First-principles data

Q: What does RPBE//r2SCAN+rVV10 give for the etch step (*Si)(*SiH)2SiH + HCl(g) → (*Si)(*SiH)2SiCl + H2(g) (HCl replacing H) on H-terminated Si(110) (one H per surface Si atom) (A_cell = 1.25 nm²) (remark: not checked against measurements)?
A: The adsorption energy of the pre-reaction complex (negative if exothermic) is 0.03 eV, the energy of reaction for infinitely separated reactants and products is -0.54 eV and the E(adsorbed products) − E(separated reactants) is 0.44 eV.